First-principles data

crystal  symmetry  case  functional  result
Co2MoCrTi4  P4/mmm  SL with (m, n) = (1, 1)  MACE-MPA-0 (machine-learned potential)  elastic constant C44 44.15 GPa; Poisson's ratio (Hill average) 0.357; longitudinal speed of sound in a polycrystal 5.854 km/s; transverse speed of sound in a polycrystal 2.763 km/s; elastic Debye temperature 384.1 K
Co2NbMg  Fm-3m  -  DFT-r2SCAN  elastic constant C44 99.57 GPa; largest spin moment on one atom 0.905 μB; Poisson's ratio (Hill average) 0.265; longitudinal speed of sound in a polycrystal 6.188 km/s; transverse speed of sound in a polycrystal 3.498 km/s; elastic Debye temperature 484.5 K
Lu2H2ClI3  P3m1  -  MACE-MPA-0+D3(BJ) (machine-learned potential)  elastic constant C44 7.67 GPa; highest zone-centre vibration of the computed cell 1133 cm⁻¹; Poisson's ratio (Hill average) 0.224
Pd4Ni3Mo  P-4m2  -  EAM (force field)  elastic constant C44 73.19 GPa; highest zone-centre vibration of the computed cell 233.2 cm⁻¹; Poisson's ratio (Hill average) 0.392; longitudinal speed of sound in a polycrystal 4.419 km/s; transverse speed of sound in a polycrystal 1.861 km/s; elastic Debye temperature 260.7 K
Al2NbTi  P4/mmm  SL with (m, n) = (2, 2)  DFT-r2SCAN  elastic constant C44 120.0 GPa
Cd4SSeTe2  I-4  -  PET-MAD-S 1.6+D3(BJ) (machine-learned potential)  elastic constant C44 20.25 GPa; highest zone-centre vibration of the computed cell 256.0 cm⁻¹; Poisson's ratio (Hill average) 0.366; longitudinal speed of sound in a polycrystal 3.408 km/s; transverse speed of sound in a polycrystal 1.568 km/s; elastic Debye temperature 168.6 K
Hf2YN3  P-3m1  -  PET-OMat-S (machine-learned potential)  elastic constant C44 165.9 GPa; Poisson's ratio (Hill average) 0.227; longitudinal speed of sound in a polycrystal 6.208 km/s; transverse speed of sound in a polycrystal 3.689 km/s; elastic Debye temperature 524.2 K
BaSrMg2Co2Ga4  P4/mmm  1 + 1 superlattice  MACE-MPA-0 (machine-learned potential)  elastic constant C44 19.19 GPa; Poisson's ratio (Hill average) 0.241; longitudinal speed of sound in a polycrystal 4.506 km/s; transverse speed of sound in a polycrystal 2.632 km/s; elastic Debye temperature 310.7 K